{"compound": "Sc4RuCu2Ga(10-11) surface", "space_group": "R-3m, no. 166", "system": "outermost layer Sc, subsurface Cu, Sc and Ru and, on the other side, outermost layer Ga, subsurface Sc", "method": "r²SCAN", "average surface energy [J/m2]": 1.72, "azimuthally averaged mean surface stress (tensile > 0) [N/m]": 1.4}
{"compound": "ScInO3", "space_group": "R-3, no. 148", "system": "substitutional Ho on the In site (Ho_In), growth conditions giving the lowest defect formation energy", "method": "r2SCAN with HSE06 band edges", "formation energy (charge 0, Fermi level at VBM) [eV]": 0.18}
{"compound": "Cd5SeS4", "space_group": "R3m, no. 160", "system": "Cd-site vacancy (V_Cd), Wyckoff 3a (0, 0, 0), at the chemical potential limit that most favors the defect", "method": "r2SCAN+rVV10 with HSE06 band edges", "remark": "further charges may be stable", "midgap formation energy [eV]": 1.38}
{"compound": "kesterite-type copper magnesium tin selenide", "system": "Mg-on-Sn antisite (Mg_Sn)", "method": "r2SCAN with HSE06 band edges", "remark": "further charges may be stable", "(-1/-2) CTL above the VBM [eV]": 0.30, "(-1/-2) CTL below the CBM [eV]": 0.67}
{"compound": "RbBa4Sb3O(100) surface", "space_group": "I4/mcm, no. 140", "system": "outermost layer 2 Ba, subsurface Sb", "method": "r2SCAN+rVV10", "surface formation energy [J/m2]": 0.5}
{"compound": "monoclinic zirconium oxide", "system": "substitutional Sr on the Zr site paired with substitutional Al on the Zr site (Sr_Zr–Al_Zr)", "method": "PBE0", "remark": "the host may rearrange around Al_Zr–Sr_Zr(0); the host may rearrange around Sr_Zr(0)", "pair binding energy ((Al_Zr–Sr_Zr)^0 formed from Al_Zr^0 + Sr_Zr^0, > 0 is attractive) [eV]": 1.36}
{"compound": "CsAg5Te3", "space_group": "P42/mnm, no. 136", "system": "substitutional Cd on the Ag site (Cd_Ag), Wyckoff site 4g, x = 0.18, y = 0.82, z = 0, growth conditions minimizing the defect's E_form", "method": "r2SCAN+rVV10 with HSE06 band edges", "midgap formation energy [eV]": 0.27}
{"compound": "HfGe2O6(100) surface", "space_group": "C2/c, no. 15", "system": "outermost layer O, subsurface Hf, from the bulk band edges", "method": "HSE", "conduction band minimum below the vacuum level [eV]": 3.2}
{"compound": "Ge4Se3S", "space_group": "P-1, no. 2", "system": "Se-site vacancy (V_Se), on the 2i (0.3, 0.3, 0.35) site", "method": "HSE", "remark": "further charges may be stable", "(+2/0) CTL above the VBM [eV]": 0.64, "(+2/0) CTL below the CBM [eV]": 0.83, "(0/-1) CTL above the VBM [eV]": 0.88, "(0/-1) CTL below the CBM [eV]": 0.58, "(-1/-2) CTL above the VBM [eV]": 0.96, "(-1/-2) CTL below the CBM [eV]": 0.50}
{"compound": "A-type lanthanum(III) oxide", "system": "oxygen divacancy (V_O–V_O)", "method": "HSE", "(+3/+2) CTL above the VBM [eV]": 3.66, "(+3/+2) CTL below the CBM [eV]": 1.65, "(+2/+1) CTL above the VBM [eV]": 3.92, "(+2/+1) CTL below the CBM [eV]": 1.39, "(+1/0) CTL above the VBM [eV]": 4.49, "(+1/0) CTL below the CBM [eV]": 0.82}
{"compound": "Sr2Al2O5", "space_group": "Ima2, no. 46", "system": "Sr self-interstitial (Sr_i), growth conditions giving the lowest defect formation energy", "method": "r2SCAN with HSE06 band edges", "formation energy (charge +2, Fermi level at VBM) [eV]": -1.74}
{"compound": "o-hafnium dioxide", "space_group": "Pca21, no. 29", "system": "substitutional Sr on the Hf site paired with substitutional Al on the Hf site (Sr_Hf–Al_Hf)", "method": "r²SCAN", "remark": "the host may rearrange around Al_Hf–Sr_Hf(0)", "pair binding energy ((Al_Hf–Sr_Hf)^0 formed from Al_Hf^0 + Sr_Hf^0, > 0 is attractive) [eV]": 1.27}
{"compound": "Hg2GeSiP4", "space_group": "I-4, no. 82", "system": "pair of Ge_Si and Si_Ge antisite defects, charge: 0", "method": "r²SCAN", "antisite pair formation energy (nearby sites) [eV]": 0.03}
{"compound": "ZrZn", "space_group": "Pm-3m", "system": "(111) surface, ending in half a plane of Zn over Zr", "method": "r²SCAN", "E_vac − E_F [eV]": 3.9}
{"compound": "Cd4Te3Se", "space_group": "P-43m, no. 215", "system": "substitutional F on the Se site (F_Se), growth conditions giving the lowest defect formation energy", "method": "r2SCAN+rVV10 with HSE06 band edges", "formation energy (charge +1, Fermi level at VBM) [eV]": 0.40, "formation energy (charge -1, Fermi level at VBM) [eV]": 2.87}
{"compound": "Zr5Sb3(100) surface", "space_group": "Pnma, no. 62", "system": "outermost layer Zr, subsurface Zr, 2 Sb, 2 Zr, Sb and 2 Zr", "method": "r²SCAN", "azimuthally averaged tensile surface stress [N/m]": 0.2}